Compound	Space group	Method	ΔE relative to R-3c [meV atom⁻¹]
LiNbO3	C2/m	MACE-MPA-0 (machine-learned potential)	12.47
LaGaO3	Pm-3m	MACE-MPA-0 (machine-learned potential)	56.07